Computed values

In<sub>2</sub>GaAs<sub>3</sub> in P3m1, No. 156, (11-20) facet, 6.3 Å thick film
functional: DFT (PBEsol)
surface energy per unit area: 0.59 J m⁻²

LaTiGe<sub>2</sub> in Cmcm, No. 63, (001) facet, 8.3 Å thick film
functional: PET-OMat-S (machine-learned potential)
surface energy per unit area: 1.16 J m⁻²

Ba<sub>2</sub>AgSb in Fm-3m, No. 225, (110) facet, 5.9 Å thick film
functional: PET-MAD-S 1.6 (machine-learned potential)
surface energy per unit area: 0.48 J m⁻²

wurtzite gallium monophosphide, (11-20) facet, 5.7 Å thick film
functional: DFT (PBEsol)
surface energy per unit area: 0.84 J m⁻²
observed: GaP (F-43m): surface energy = 0.94 J/m² ((110) face, fracture energy, fracture experiments)

Ni<sub>2</sub>ZnCu in Fm-3m, No. 225, (110) facet, 8.0 Å thick film
functional: DFT (PBE)
remark: doubtful: it includes the strain energy of another functional's geometry
surface energy per unit area: 1.57 J m⁻²

ZrO2 in P42/nmc, (100) surface, 9.0 Å film
functional: CHGNet 0.3.0 (machine-learned potential)
surface energy per unit area: 1.04 J m⁻²
observed: ZrO2 (tetragonal, P42/nmc): mean surface energy = 0.9 J/m² (nanostructure, surface enthalpy, nanocrystalline samples, area from XRD crystallite size, oxide melt solution calorimetry)

PbSnSTe in R3m, No. 160, (11-20) facet, 8.8 Å thick film
functional: PET-OMAD-S (machine-learned potential)
surface energy per unit area: 0.28 J m⁻²

elemental manganese (Mn) in P4<sub>1</sub>32, No. 213, (001) facet, 5.9 Å thick film
functional: DFT-LDA
remark: doubtful
surface energy per unit area: 3.89 J m⁻²

aluminium antimonide (AlSb) in F-43m, No. 216, (110) facet, 8.8 Å thick film
functional: DFT-LDA
surface energy per unit area: 0.72 J m⁻²

HgCd<sub>2</sub>S<sub>2</sub>Se in P3m1, No. 156, (11-20) facet, 4.2 Å thick film
functional: MACE-MPA-0 (machine-learned potential)
surface energy per unit area: 0.18 J m⁻²

orthorhombic molybdenum hemicarbide, (001) facet, 10.4 Å thick film
functional: DFT (PBEsol)
surface energy per unit area: 3.57 J m⁻²

baddeleyite titanium(IV) oxide, (100) facet, 14.1 Å thick film
functional: PET-MAD-S 1.6 (machine-learned potential)
surface energy per unit area: 1.33 J m⁻²
observed: TiO2 (rutile, P42/mnm): mean surface energy = 2.2 J/m² (calorimetry)

ordered W<sub>0.5</sub>Mo<sub>0.5</sub>Ge<sub>0.5</sub>Si<sub>1.5</sub> in Amm2, No. 38, (010) facet, 4.6 Å thick film
functional: DFT (r2SCAN)
surface energy per unit area: 2.15 J m⁻²

orthorhombic tungsten monophosphide, (100) facet, 11.5 Å thick film
functional: PBE+rVV10L
remark: doubtful: it includes the strain energy of another functional's geometry
surface energy per unit area: 2.58 J m⁻²

Ta<sub>3</sub>Ga<sub>2</sub> in P4/mbm, No. 127, (100) facet, 10.3 Å thick film
functional: PET-MAD-S 1.6 (machine-learned potential)
surface energy per unit area: 2.91 J m⁻²

Fe2CoNi in Pmmm, (110) surface, 4.1 Å film
functional: EAM (force field)
surface energy per unit area: 1.65 J m⁻²

NiCu<sub>2</sub>Al<sub>4</sub> in R3m, No. 160, (11-20) facet, 6.9 Å thick film
functional: MACE-MPA-0 (machine-learned potential)
surface energy per unit area: 1.15 J m⁻²

ordered Ga<sub>0.5</sub>Al<sub>0.5</sub>N in P3m1, No. 156, (11-20) facet, 9.5 Å thick film
functional: DFT (PBEsol)
remark: doubtful: it includes the strain energy of another functional's geometry
surface energy per unit area: 2.14 J m⁻²

cuprite-type disilver oxide, (111) facet, 10.9 Å thick film
functional: PBE+D3(BJ)
remark: doubtful: it includes the strain energy of another functional's geometry
surface energy per unit area: 0.73 J m⁻²

Ta<sub>2</sub>Mo<sub>2</sub>CN in I-4m2, No. 119, (100) facet, 6.5 Å thick film
functional: SevenNet-l3i5 (machine-learned potential)
surface energy per unit area: 1.93 J m⁻²

RhCuAl<sub>4</sub> in I422, No. 97, (100) facet, 6.0 Å thick film
functional: DFT (PBEsol)
surface energy per unit area: 1.77 J m⁻²

MgAl<sub>2</sub> in Cmmm, No. 65, (010) facet, 6.3 Å thick film
functional: EAM (force field)
surface energy per unit area: 0.72 J m⁻²

MgAl<sub>4</sub> in P-1, No. 2, (010) facet, 14.1 Å thick film
functional: PET-OMAD-S (machine-learned potential)
remark: doubtful
surface energy per unit area: 0.98 J m⁻²

columbium (Nb) in Im-3m, No. 229, (001) facet, 14.7 Å thick film
functional: MS2
remark: doubtful: it includes the strain energy of another functional's geometry
surface energy per unit area: 2.66 J m⁻²
observed: Nb (Im-3m): mean surface energy = 2.1 J/m² (high temperature, printed temperature unit doubtful)

ordered Ga<sub>0.4</sub>Al<sub>0.6</sub>Sb in C2, No. 5, (100) facet, 14.5 Å thick film
functional: DFT (PBE)
remark: doubtful: it includes the strain energy of another functional's geometry
surface energy per unit area: 0.78 J m⁻²

ordered In<sub>0.5</sub>Ga<sub>0.5</sub>P<sub>0.5</sub>As<sub>0.5</sub> in R3m, No. 160, (11-20) facet, 4.1 Å thick film
functional: DFT-LDA
surface energy per unit area: 0.64 J m⁻²

rock-salt VC in Fm-3m, (001) surface, 16.5 Å film
functional: DFT (PBEsol)
surface energy per unit area: 1.48 J m⁻²
observed: VC (Fm-3m): mean surface energy = 1.35 J/m²

MoGeSi in Fdd2, No. 43, (010) facet, 4.4 Å thick film
functional: DFT-LDA
remark: doubtful: it includes the strain energy of another functional's geometry
surface energy per unit area: 2.03 J m⁻²

Fe2P-type Pt<sub>2</sub>Ge, (10-10) facet, 5.9 Å thick film
functional: DFT (PBEsol)
surface energy per unit area: 1.64 J m⁻²

ordered Hf<sub>0.5</sub>Ti<sub>0.5</sub>Si<sub>2</sub> in F222, No. 22, (110) facet, 4.2 Å thick film
functional: DFT (PBEsol)
surface energy per unit area: 2.12 J m⁻²

chalcopyrite copper aluminum selenide in I-42d, No. 122, (110) facet, 7.9 Å thick film
functional: PBE+D3(BJ)
remark: doubtful: it includes the strain energy of another functional's geometry
surface energy per unit area: 0.62 J m⁻²

TiCrC<sub>2</sub> in R-3m, No. 166, (11-20) facet, 7.3 Å thick film
functional: DFT (PBEsol)
remark: doubtful
surface energy per unit area: 3.12 J m⁻²